Relaxed structures from a DFT study of an adlayer of dmap on Al-terminated NiAl(100)

They can include metastable forms and reference structures, such as a clean host or a free molecule. Learned potentials proposed many of the starting structures, and made any amorphous part.

A slab (Al48C20H48N4Ni36O4), relaxed in rev-vdW-DF2 with the first 48 atoms held:
160
Lattice="10.3862 0 0 -3.9947 9.5872 0 0 0 30" pbc="T T F"
Al 1.997 0.4 6
Al 5.992 1.198 6
Al -0.399 1.997 6
Al 3.595 2.796 6
Al 7.59 3.595 6
Al 1.198 4.394 6
Al 5.193 5.193 6
Al -1.198 5.992 6
Al 2.796 6.791 6
Al 6.791 7.59 6
Al 0.399 8.389 6
Al 4.394 9.188 6
Ni 0 0 7.44
Ni 3.995 0.799 7.44
Ni 7.989 1.598 7.44
Ni 1.598 2.397 7.44
Ni 5.593 3.196 7.44
Ni -0.799 3.995 7.44
Ni 3.196 4.794 7.44
Ni 7.19 5.593 7.44
Ni 0.799 6.392 7.44
Ni 4.794 7.19 7.44
Ni -1.598 7.989 7.44
Ni 2.397 8.788 7.44
Al 1.997 0.4 8.881
Al 5.992 1.198 8.881
Al -0.399 1.997 8.881
Al 3.595 2.796 8.881
Al 7.59 3.595 8.881
Al 1.198 4.394 8.881
Al 5.193 5.193 8.881
Al -1.198 5.992 8.881
Al 2.796 6.791 8.881
Al 6.791 7.59 8.881
Al 0.399 8.389 8.881
Al 4.394 9.188 8.881
Ni 0 0 10.321
Ni 3.995 0.799 10.321
Ni 7.989 1.598 10.321
Ni 1.598 2.397 10.321
Ni 5.593 3.196 10.321
Ni -0.799 3.995 10.321
Ni 3.196 4.794 10.321
Ni 7.19 5.593 10.321
Ni 0.799 6.392 10.321
Ni 4.794 7.19 10.321
Ni -1.598 7.989 10.321
Ni 2.397 8.788 10.321
Al -0.396 2.022 11.742
Al 7.614 3.613 11.74
Al 5.195 5.227 11.736
Al 4.394 9.173 11.741
Al 2.042 0.368 11.759
Al 5.971 1.162 11.753
Al 3.559 2.816 11.754
Al 1.173 4.394 11.803
Al -1.167 5.983 11.817
Al 2.751 6.837 11.785
Al 6.806 7.548 11.759
Al 0.407 8.379 11.805
Ni 0.035 0.001 13.106
Ni 7.979 1.594 13.129
Ni 5.608 3.181 13.086
Ni 3.157 4.945 13.207
Ni 3.988 0.865 13.33
Ni 1.555 2.288 13.264
Ni 7.307 5.505 13.339
Ni 4.679 7.242 13.313
Ni -0.86 3.996 13.43
Ni 0.789 6.354 13.446
Ni -1.557 7.902 13.375
Ni 2.493 8.823 13.41
Al 5.212 5.183 14.435
Al 3.592 2.926 14.493
Al 6.742 7.547 14.465
Al 0.453 8.438 14.541
Al 1.987 0.356 14.639
Al 6.002 1.262 14.618
Al -0.44 1.946 14.573
Al 7.489 3.47 14.626
Al 1.229 4.295 14.588
Al 4.518 9.278 14.604
Al 2.806 6.789 14.835
Al -1.205 5.973 14.908
O 9.337 0.779 15.985
O 6.686 2.373 16.044
O -1.599 6.159 16.64
O 3.21 6.596 16.562
N 1.905 0.495 16.841
H 5.164 4.792 16.906
H -3.288 8.356 16.904
H 4.003 0.292 16.972
H 1.099 2.458 16.989
H -0.92 8.329 16.999
H 2.856 2.363 17.138
H 4.882 2.466 17.051
H 6.931 4.699 17.106
C 5.935 2.774 17.223
H -0.104 4.034 17.235
C 9.764 0.436 17.312
H 1.389 8.255 17.322
C -0.892 9.373 17.347
C 1.916 1.859 17.406
C 5.977 4.269 17.441
H 1.523 5.711 17.363
C -3.257 9.35 17.39
H 4.872 8.048 17.46
C 2.363 6.374 17.668
H 3.773 9.406 17.698
H 8.641 3.689 17.816
H 9.772 1.373 17.899
C -1.127 5.778 17.922
C 4.78 9.048 17.913
C -0.845 4.284 18.011
H -0.174 6.288 18.115
H 6.346 0.909 18.205
C 1.784 7.69 18.18
C 6.512 1.984 18.408
H 7.598 2.148 18.41
H 3.376 4.622 18.392
H 1.815 1.804 18.506
H 5.845 4.472 18.515
H -3.068 9.174 18.468
H -0.888 9.381 18.452
H 7.232 6.132 18.573
H 2.562 8.297 18.652
C 3.144 5.632 18.766
H 4.119 6.144 18.914
H 0.985 7.54 18.919
H -0.441 4.007 18.997
C -2.143 6.285 18.972
H 4.905 8.966 19.005
H -2.011 7.387 19.084
H 4.038 1.651 19.351
N 5.984 2.346 19.725
H 2.18 3.431 19.913
N 2.407 5.515 20.034
H 5.093 0.441 20.147
C 4.84 1.526 20.09
N -2.062 5.644 20.281
H 0.044 5.807 20.422
H 7.819 3.009 20.506
H 6.242 5.544 20.549
C 2.518 4.193 20.628
H 2.681 7.533 20.608
C 7.016 2.299 20.754
H 7.452 1.28 20.88
H 3.559 3.948 20.935
C -0.862 6.049 20.998
C 2.797 6.522 21.014
H 4.45 1.839 21.07
C 7.134 5.93 21.064
H 6.991 7.024 21.241
H -0.855 7.149 21.205
H 3.856 6.401 21.34
H 1.875 4.132 21.521
H 6.582 2.599 21.719
H 2.156 6.439 21.905
H 7.205 5.437 22.046
H -0.811 5.524 21.965

A slab (Al48C20H48N4Ni36O4), relaxed in rev-vdW-DF2 with the first 48 atoms held:
160
Lattice="10.3862 0 0 -3.9947 9.5872 0 0 0 30" pbc="T T F"
Al 1.997 0.4 6
Al 5.992 1.198 6
Al -0.399 1.997 6
Al 3.595 2.796 6
Al 7.59 3.595 6
Al 1.198 4.394 6
Al 5.193 5.193 6
Al -1.198 5.992 6
Al 2.796 6.791 6
Al 6.791 7.59 6
Al 0.399 8.389 6
Al 4.394 9.188 6
Ni 0 0 7.44
Ni 3.995 0.799 7.44
Ni 7.989 1.598 7.44
Ni 1.598 2.397 7.44
Ni 5.593 3.196 7.44
Ni -0.799 3.995 7.44
Ni 3.196 4.794 7.44
Ni 7.19 5.593 7.44
Ni 0.799 6.392 7.44
Ni 4.794 7.19 7.44
Ni -1.598 7.989 7.44
Ni 2.397 8.788 7.44
Al 1.997 0.4 8.881
Al 5.992 1.198 8.881
Al -0.399 1.997 8.881
Al 3.595 2.796 8.881
Al 7.59 3.595 8.881
Al 1.198 4.394 8.881
Al 5.193 5.193 8.881
Al -1.198 5.992 8.881
Al 2.796 6.791 8.881
Al 6.791 7.59 8.881
Al 0.399 8.389 8.881
Al 4.394 9.188 8.881
Ni 0 0 10.321
Ni 3.995 0.799 10.321
Ni 7.989 1.598 10.321
Ni 1.598 2.397 10.321
Ni 5.593 3.196 10.321
Ni -0.799 3.995 10.321
Ni 3.196 4.794 10.321
Ni 7.19 5.593 10.321
Ni 0.799 6.392 10.321
Ni 4.794 7.19 10.321
Ni -1.598 7.989 10.321
Ni 2.397 8.788 10.321
Al 5.955 1.218 11.738
Al 7.578 3.616 11.742
Al 4.432 9.158 11.724
Al 2.05 0.369 11.764
Al -0.38 2.007 11.75
Al 3.589 2.809 11.762
Al 1.2 4.373 11.767
Al 5.188 5.217 11.786
Al -1.244 6.003 11.783
Al 2.783 6.794 11.771
Al 6.796 7.569 11.791
Al 0.396 8.39 11.773
Ni 7.964 1.591 13.083
Ni 0.165 0.022 13.242
Ni 1.644 2.294 13.216
Ni 5.581 3.25 13.214
Ni 0.73 6.36 13.184
Ni 2.422 8.857 13.21
Ni -0.899 4.028 13.289
Ni 3.222 4.87 13.346
Ni 3.992 0.791 13.374
Ni 7.158 5.503 13.411
Ni 4.734 7.099 13.359
Ni -1.546 8.021 13.421
Al 4.484 9.216 14.413
Al -0.414 2 14.507
Al 3.59 2.835 14.533
Al 1.189 4.301 14.502
Al 6.768 7.591 14.511
Al 6.012 1.262 14.582
Al 7.549 3.43 14.624
Al 2.662 6.853 14.626
Al 0.482 8.382 14.616
Al -1.196 5.981 14.692
Al 2.032 0.438 14.833
Al 5.187 5.196 14.835
O 6.797 2.262 16.03
O 1.487 7.613 16.054
O 2.177 0.582 16.614
O 5.449 5.347 16.602
H 4.369 9.557 16.652
H 2.599 9.342 16.8
H -1.084 3.811 16.911
N -1.085 5.921 16.855
H 7.659 4.591 16.965
H 0.838 5.117 16.972
H -1.627 7.981 17.044
H 2.986 4.383 17.083
H 7.415 6.801 17.068
H 6.276 9.016 17.131
C 7.47 0.243 17.242
H 0.712 1.91 17.226
C 7.295 1.743 17.287
C -1.682 4.644 17.31
H 4.037 6.674 17.316
C 0.283 5.948 17.448
C -1.94 6.995 17.399
C 1.142 7.207 17.39
H 8.28 2.204 17.471
C 1.277 1.025 17.611
C 4.576 5.749 17.64
H -0.021 9.051 17.631
H 2.086 6.864 17.849
C 3.567 4.665 17.976
C -3.71 9.53 18.018
H 5.306 1.781 18.066
C 0.632 8.389 18.22
H 4.098 3.773 18.334
H 3.628 9.433 18.256
C 6.298 2.153 18.375
H 6.233 3.262 18.393
H -1.682 4.607 18.416
H 0.182 5.701 18.524
H -1.919 6.961 18.505
H 9.843 0.365 18.599
H 2.82 2.211 18.592
H 1.468 8.986 18.605
H 6.009 7.016 18.673
H -3.213 8.792 18.664
H 2.885 4.983 18.777
C 2.083 1.429 18.859
H 0.429 3.435 18.922
C 5.442 6.085 18.873
H 6.177 5.268 18.964
H 0.063 8.03 19.091
H 2.65 0.534 19.161
H 3.179 7.405 19.433
H 8.694 1.927 19.616
N 6.606 1.6 19.694
C 0.816 3.208 19.924
N 1.227 1.817 19.985
H 1.652 3.911 20.141
H 4.595 1.291 20.198
N 4.737 6.178 20.153
C 3.919 7.38 20.243
H 4.525 8.314 20.181
C 7.829 2.153 20.254
H 7.773 3.261 20.386
C 5.487 1.784 20.605
H 0.016 3.399 20.657
H 5.236 2.857 20.777
H 8.019 1.702 21.239
H 6.271 5.211 21.217
H 6.401 7.002 21.233
H 3.374 7.39 21.2
H 2.071 0.441 21.329
C 1.788 1.503 21.287
C 5.687 6.143 21.255
H 2.682 2.117 21.541
H 5.723 1.327 21.579
H 1.03 1.686 22.065
H 5.148 6.176 22.213

A slab (Al48C25H60N5Ni36O5), relaxed in rev-vdW-DF2 with the first 48 atoms held:
179
Lattice="10.3862 0 0 -3.9947 9.5872 0 0 0 30" pbc="T T F"
Al 1.997 0.4 6
Al 5.992 1.198 6
Al -0.399 1.997 6
Al 3.595 2.796 6
Al 7.59 3.595 6
Al 1.198 4.394 6
Al 5.193 5.193 6
Al -1.198 5.992 6
Al 2.796 6.791 6
Al 6.791 7.59 6
Al 0.399 8.389 6
Al 4.394 9.188 6
Ni 0 0 7.44
Ni 3.995 0.799 7.44
Ni 7.989 1.598 7.44
Ni 1.598 2.397 7.44
Ni 5.593 3.196 7.44
Ni -0.799 3.995 7.44
Ni 3.196 4.794 7.44
Ni 7.19 5.593 7.44
Ni 0.799 6.392 7.44
Ni 4.794 7.19 7.44
Ni -1.598 7.989 7.44
Ni 2.397 8.788 7.44
Al 1.997 0.4 8.881
Al 5.992 1.198 8.881
Al -0.399 1.997 8.881
Al 3.595 2.796 8.881
Al 7.59 3.595 8.881
Al 1.198 4.394 8.881
Al 5.193 5.193 8.881
Al -1.198 5.992 8.881
Al 2.796 6.791 8.881
Al 6.791 7.59 8.881
Al 0.399 8.389 8.881
Al 4.394 9.188 8.881
Ni 0 0 10.321
Ni 3.995 0.799 10.321
Ni 7.989 1.598 10.321
Ni 1.598 2.397 10.321
Ni 5.593 3.196 10.321
Ni -0.799 3.995 10.321
Ni 3.196 4.794 10.321
Ni 7.19 5.593 10.321
Ni 0.799 6.392 10.321
Ni 4.794 7.19 10.321
Ni -1.598 7.989 10.321
Ni 2.397 8.788 10.321
Al 5.986 1.195 11.723
Al -0.402 1.972 11.722
Al 1.187 4.403 11.734
Al 2.832 6.769 11.72
Al 1.988 0.357 11.786
Al 3.606 2.774 11.756
Al 7.545 3.652 11.758
Al 5.2 5.209 11.783
Al -1.221 6.022 11.797
Al 6.85 7.581 11.817
Al 0.36 8.384 11.754
Al 4.423 9.204 11.778
Ni 3.982 0.737 13.215
Ni 7.923 1.732 13.178
Ni 1.61 2.376 13.174
Ni -0.874 3.995 13.175
Ni 0.796 6.448 13.166
Ni 2.355 8.733 13.172
Ni 5.572 3.189 13.3
Ni 3.179 4.639 13.328
Ni 4.932 7.267 13.28
Ni -3.879 9.478 13.412
Ni 7.249 5.634 13.467
Ni -1.563 7.972 13.563
Al 6.004 1.141 14.44
Al -0.424 1.966 14.41
Al 2.879 6.763 14.398
Al 1.143 4.404 14.481
Al 5.15 5.194 14.518
Al 4.348 9.284 14.533
Al 2.054 0.491 14.693
Al 3.572 2.685 14.689
Al 7.556 3.583 14.742
Al -1.05 5.903 14.738
Al 0.496 8.371 14.769
Al 6.781 7.566 14.917
O 0.331 5.113 16.005
O 2.672 1.677 16.107
O 7.567 3.586 16.522
O 0.585 8.355 16.535
H 5.737 1.502 16.641
H 0.681 2.345 16.611
O 6.298 7.665 16.618
H -0.964 3.099 16.748
H 5.909 4.838 16.803
H 2.132 6.424 16.92
H 3.459 7.633 16.897
H 4.468 5.913 17.048
H -1.856 8.786 17.008
C 0.032 3.015 17.192
C 0.627 4.408 17.241
H 1.734 4.339 17.268
H 8.011 1.774 17.442
H 2.15 9.343 17.448
H 3.926 0.76 17.451
C 2.914 1.161 17.464
C 5.915 2.145 17.525
H 5.209 2.98 17.461
C 5.42 5.569 17.468
C 2.572 7.281 17.453
H 0.899 0.348 17.587
C 7.329 2.649 17.559
C 1.559 8.417 17.562
C 1.945 0.029 17.704
C 6.344 6.763 17.699
H 7.384 6.385 17.838
H -0.07 2.582 18.194
H 3.492 3.071 18.302
H 0.59 6.239 18.341
H 5.705 1.54 18.414
H 5.202 5.047 18.414
H 2.91 6.923 18.433
C 0.201 5.223 18.458
H -0.896 5.31 18.471
C 2.815 2.242 18.554
H 1.806 2.659 18.604
H -1.914 9.212 18.715
H 8.587 3.842 18.81
H -0.096 7.875 18.841
C 7.624 3.327 18.916
C 0.795 8.515 18.911
C 5.909 7.462 19
H 4.819 7.587 18.966
H 0.415 9.544 19.036
H 6.868 4.104 19.102
H 6.349 8.476 19.056
H 8.992 1.016 19.228
H 2.743 4.742 19.225
H 3.387 8.91 19.474
N 0.678 4.582 19.691
N 3.17 1.694 19.874
H 5.069 2.584 19.94
H -2.068 6.91 19.862
N 7.621 2.401 20.047
C 2.043 4.968 20.04
C 8.84 1.61 20.142
N 1.533 8.138 20.118
H 1.249 0.886 20.195
N 6.257 6.654 20.174
H -0.648 2.238 20.299
H 2.106 6.049 20.271
C 2.692 8.99 20.32
H 6.414 0.471 20.418
C 4.224 2.373 20.6
H -1.216 4.656 20.587
C 2.039 1.414 20.743
C -2.81 6.996 20.669
H 2.351 4.393 20.924
C -0.165 4.786 20.855
H 4.284 6.462 20.875
H 8.764 0.909 20.987
H 3.909 3.323 21.079
H -0.276 7.731 21.116
H -2.769 8.039 21.065
H 1.591 2.331 21.183
H 6.492 3.74 21.217
C 5.283 6.722 21.25
H 3.223 8.674 21.23
C 7.274 2.978 21.341
H -0.045 5.784 21.315
C 0.678 8.241 21.293
H 4.593 1.719 21.407
H -2.52 6.313 21.481
H 2.366 0.768 21.575
H 0.091 4.041 21.628
H 0.449 9.293 21.56
H 5.229 7.731 21.722
H 8.127 3.449 21.867
H 6.886 2.185 22.005
H 5.556 6.002 22.039
H 1.175 7.772 22.158

A slab (Al48C25H60N5Ni36O5), relaxed in rev-vdW-DF2 with the first 48 atoms held:
179
Lattice="10.3862 0 0 -3.9947 9.5872 0 0 0 30" pbc="T T F"
Al 1.997 0.4 6
Al 5.992 1.198 6
Al -0.399 1.997 6
Al 3.595 2.796 6
Al 7.59 3.595 6
Al 1.198 4.394 6
Al 5.193 5.193 6
Al -1.198 5.992 6
Al 2.796 6.791 6
Al 6.791 7.59 6
Al 0.399 8.389 6
Al 4.394 9.188 6
Ni 0 0 7.44
Ni 3.995 0.799 7.44
Ni 7.989 1.598 7.44
Ni 1.598 2.397 7.44
Ni 5.593 3.196 7.44
Ni -0.799 3.995 7.44
Ni 3.196 4.794 7.44
Ni 7.19 5.593 7.44
Ni 0.799 6.392 7.44
Ni 4.794 7.19 7.44
Ni -1.598 7.989 7.44
Ni 2.397 8.788 7.44
Al 1.997 0.4 8.881
Al 5.992 1.198 8.881
Al -0.399 1.997 8.881
Al 3.595 2.796 8.881
Al 7.59 3.595 8.881
Al 1.198 4.394 8.881
Al 5.193 5.193 8.881
Al -1.198 5.992 8.881
Al 2.796 6.791 8.881
Al 6.791 7.59 8.881
Al 0.399 8.389 8.881
Al 4.394 9.188 8.881
Ni 0 0 10.321
Ni 3.995 0.799 10.321
Ni 7.989 1.598 10.321
Ni 1.598 2.397 10.321
Ni 5.593 3.196 10.321
Ni -0.799 3.995 10.321
Ni 3.196 4.794 10.321
Ni 7.19 5.593 10.321
Ni 0.799 6.392 10.321
Ni 4.794 7.19 10.321
Ni -1.598 7.989 10.321
Ni 2.397 8.788 10.321
Al 5.985 1.198 11.729
Al -0.403 1.97 11.723
Al 1.186 4.404 11.731
Al 2.836 6.774 11.719
Al 1.992 0.358 11.784
Al 3.609 2.777 11.757
Al 7.54 3.651 11.757
Al 5.201 5.211 11.785
Al -1.218 6.024 11.797
Al 6.853 7.581 11.817
Al 0.361 8.392 11.756
Al 4.422 9.206 11.778
Ni 3.981 0.748 13.223
Ni 7.918 1.733 13.18
Ni 1.616 2.371 13.17
Ni -0.884 3.987 13.163
Ni 0.814 6.46 13.154
Ni 2.355 8.745 13.182
Ni 5.574 3.194 13.31
Ni 3.178 4.649 13.325
Ni 4.938 7.272 13.283
Ni -3.876 9.483 13.396
Ni 7.247 5.631 13.472
Ni -1.553 7.995 13.573
Al -0.425 1.964 14.412
Al 2.884 6.771 14.398
Al 6.005 1.152 14.461
Al 1.143 4.382 14.46
Al 5.15 5.201 14.523
Al 4.355 9.29 14.534
Al 2.047 0.509 14.704
Al 3.577 2.698 14.694
Al -1.051 5.92 14.694
Al 7.557 3.579 14.767
Al 0.5 8.395 14.794
Al 6.787 7.58 14.916
O 0.295 5.148 15.92
O 2.667 1.709 16.114
O 7.575 3.597 16.545
O 6.284 7.76 16.605
O 0.624 8.46 16.568
H 5.757 1.554 16.759
H 0.767 2.567 16.769
H -0.955 3.097 16.788
H 6.049 4.977 16.846
H 2.048 6.468 16.846
H 3.492 7.535 16.851
H 4.51 5.917 17.028
H -1.828 8.859 17.007
C 0.015 3.178 17.286
C 0.429 4.633 17.264
H 2.313 9.365 17.337
C 2.574 7.261 17.398
H 3.96 0.858 17.477
C 2.937 1.231 17.476
H 5.227 3.075 17.488
H 1.504 4.712 17.515
C 5.473 5.662 17.488
C 1.672 8.483 17.529
H 8.02 1.852 17.595
C 5.917 2.233 17.617
C 7.334 2.73 17.65
C 2.003 0.074 17.743
H 0.948 0.383 17.692
C 6.29 6.924 17.744
H -1.418 5.514 17.827
H -0.038 6.602 17.873
H 7.33 6.628 17.989
C -0.362 5.582 18.142
H 3.424 3.206 18.237
H -0.095 2.801 18.308
H 5.256 5.111 18.413
H 2.874 6.858 18.376
H 5.669 1.685 18.533
C 2.808 2.342 18.534
H 1.774 2.693 18.586
H -1.787 9.216 18.726
H 8.567 4.04 18.824
H 4.7 7.965 18.766
C 1.049 8.633 18.942
C 7.623 3.511 18.952
C 5.752 7.707 18.957
H 0.226 7.919 19.025
H 6.302 8.657 19.016
H 4.589 0.048 19.053
H 6.838 4.266 19.083
H 3.508 9.498 19.14
H 9.217 1.413 19.522
N -0.289 5.285 19.567
H 1.635 4.438 19.65
N 3.236 1.857 19.858
H 4.915 3.12 19.954
H 4.19 5.778 19.959
H -2.257 5.878 20.024
C 1.055 5.233 20.137
H 1.631 6.175 20.064
N 1.968 8.387 20.06
C 2.993 9.411 20.106
H 1.399 0.852 20.171
N 7.68 2.711 20.178
N 5.908 6.979 20.229
H -1.084 7.194 20.174
H 6.576 0.82 20.348
C -1.222 6.104 20.319
C 8.974 2.072 20.369
H -0.602 2.822 20.483
C 4.087 2.783 20.586
C 2.13 1.455 20.72
C 4.692 6.36 20.741
H -2.91 8.204 20.915
H 3.743 9.153 20.869
H 3.533 3.673 20.959
H 3.955 7.091 21.129
H 1.594 2.329 21.152
H 6.465 4.089 21.211
H 0.969 4.962 21.202
H 8.951 1.452 21.279
C 6.535 7.769 21.276
C 1.268 8.423 21.34
C 7.321 3.427 21.393
H -1.117 5.896 21.395
H 0.493 7.652 21.394
H 4.52 2.271 21.462
H 0.792 9.412 21.527
H 2.516 0.85 21.558
H 4.951 5.673 21.564
H 5.889 8.6 21.644
H 8.149 4.048 21.795
H 6.767 7.122 22.138
H 7.041 2.701 22.178
H 1.993 8.24 22.15

A slab (Al48C25H60N5Ni36O5), relaxed in rev-vdW-DF2 with the first 48 atoms held:
179
Lattice="10.3862 0 0 -3.9947 9.5872 0 0 0 30" pbc="T T F"
Al 1.997 0.4 6
Al 5.992 1.198 6
Al -0.399 1.997 6
Al 3.595 2.796 6
Al 7.59 3.595 6
Al 1.198 4.394 6
Al 5.193 5.193 6
Al -1.198 5.992 6
Al 2.796 6.791 6
Al 6.791 7.59 6
Al 0.399 8.389 6
Al 4.394 9.188 6
Ni 0 0 7.44
Ni 3.995 0.799 7.44
Ni 7.989 1.598 7.44
Ni 1.598 2.397 7.44
Ni 5.593 3.196 7.44
Ni -0.799 3.995 7.44
Ni 3.196 4.794 7.44
Ni 7.19 5.593 7.44
Ni 0.799 6.392 7.44
Ni 4.794 7.19 7.44
Ni -1.598 7.989 7.44
Ni 2.397 8.788 7.44
Al 1.997 0.4 8.881
Al 5.992 1.198 8.881
Al -0.399 1.997 8.881
Al 3.595 2.796 8.881
Al 7.59 3.595 8.881
Al 1.198 4.394 8.881
Al 5.193 5.193 8.881
Al -1.198 5.992 8.881
Al 2.796 6.791 8.881
Al 6.791 7.59 8.881
Al 0.399 8.389 8.881
Al 4.394 9.188 8.881
Ni 0 0 10.321
Ni 3.995 0.799 10.321
Ni 7.989 1.598 10.321
Ni 1.598 2.397 10.321
Ni 5.593 3.196 10.321
Ni -0.799 3.995 10.321
Ni 3.196 4.794 10.321
Ni 7.19 5.593 10.321
Ni 0.799 6.392 10.321
Ni 4.794 7.19 10.321
Ni -1.598 7.989 10.321
Ni 2.397 8.788 10.321
Al 1.995 0.368 11.722
Al -0.411 2.013 11.731
Al 3.602 2.839 11.736
Al 0.395 8.386 11.716
Al 6.022 1.218 11.781
Al 7.576 3.618 11.761
Al 1.236 4.396 11.759
Al 5.197 5.21 11.834
Al -1.199 5.936 11.758
Al 2.813 6.788 11.794
Al 6.733 7.587 11.78
Al 4.383 9.16 11.777
Ni -1.625 7.835 13.148
Ni 4.065 0.883 13.203
Ni 8.05 1.614 13.179
Ni 1.516 2.298 13.196
Ni 2.379 8.778 13.238
Ni 10.287 0.099 13.28
Ni -0.733 3.97 13.305
Ni 7.167 5.609 13.348
Ni 0.801 6.382 13.263
Ni 5.605 3.193 13.39
Ni 3.315 5.002 13.45
Ni 4.676 7.189 13.512
Al 2.033 0.287 14.396
Al 3.491 2.859 14.399
Al 0.325 8.408 14.395
Al 7.646 3.571 14.494
Al 1.276 4.37 14.47
Al 6.766 7.672 14.543
Al 4.353 9.248 14.627
Al -1.176 5.987 14.702
Al 5.945 1.161 14.767
Al -0.284 2.026 14.818
Al 2.654 6.838 14.938
Al 5.295 5.196 14.95
O 7.315 0.442 15.941
H 3.046 1.752 16.418
O -1 6.34 16.428
O -0.186 1.982 16.595
O 5.515 4.871 16.698
O 2.61 6.908 16.728
H 1.691 0.087 16.802
N 5.059 1.24 16.764
H 4.169 3.15 16.804
H 7.893 4.019 16.797
H 0.805 4.77 16.816
H -0.179 9.109 16.784
C 3.904 2.1 17.018
H 1.575 8.79 17.03
H 8.285 1.824 17.117
C 7.485 1.081 17.22
H 6.245 2.863 17.21
H 7.489 6.286 17.199
H 4.855 7.403 17.266
C 0.749 9.475 17.253
C 6.187 1.81 17.516
C -1.884 5.961 17.478
H -0.903 4.037 17.569
H 2.397 4.407 17.55
C 8.479 4.456 17.628
C 1.124 0.285 17.731
C 0.615 1.716 17.734
H 1.489 2.39 17.697
C 1.468 4.978 17.673
H 0.798 6.99 17.691
C 1.756 6.461 17.786
H -3.688 9.142 17.754
C 5.027 5.368 17.948
H 3.428 8.679 17.91
H 3.944 5.205 17.957
H 3.603 2.023 18.076
C 5.286 6.853 18.107
C 7.843 0.039 18.247
H 6.356 7.057 18.173
H 0.579 9.521 18.343
H 4.927 9.498 18.361
H 1.793 0.088 18.579
H 5.965 1.764 18.598
H 7.994 4.132 18.556
H 0.954 4.627 18.58
H -1.481 7.765 18.562
H 9.156 2.067 18.823
C -1.446 6.685 18.769
H 5.939 3.63 18.96
H -0.402 6.432 18.983
H 4.844 7.213 19.044
C -0.162 2.068 19.052
H 7.424 0.284 19.233
C 5.614 4.649 19.195
C 2.345 6.747 19.206
H 2.875 7.703 19.208
H 0.084 3.11 19.351
H 3.157 3.448 19.452
H 6.5 5.214 19.516
H 3.089 5.981 19.454
H 0.41 8.578 19.864
N -2.244 6.39 19.972
H -3.298 8.225 20.027
N 0.04 1.173 20.197
H 2.151 1.311 20.165
H 4.443 2.483 20.262
C 3.846 3.428 20.309
H -1.135 4.635 20.326
N 4.678 4.608 20.33
N 1.373 6.759 20.319
H 8.381 1.179 20.725
C -2.706 7.57 20.68
C 0.966 8.105 20.682
C 1.308 1.429 20.86
C -1.594 5.459 20.886
H 1.836 8.757 20.94
H -1.872 8.168 21.107
C 9.363 1.343 21.183
H 3.243 3.381 21.224
H 1.342 2.462 21.274
H 2.101 5.039 21.278
H -0.799 5.936 21.491
C 1.907 6.094 21.499
H 7.037 7.273 21.524
H 9.367 2.36 21.639
C 5.351 4.701 21.613
H 8.052 5.027 21.577
H 0.299 8.072 21.557
H 1.45 0.723 21.691
H 5.92 5.636 21.671
H 6.05 3.851 21.798
H 2.856 6.553 21.861
H 9.495 0.608 21.993
H 1.172 6.145 22.317
H 4.604 4.701 22.423
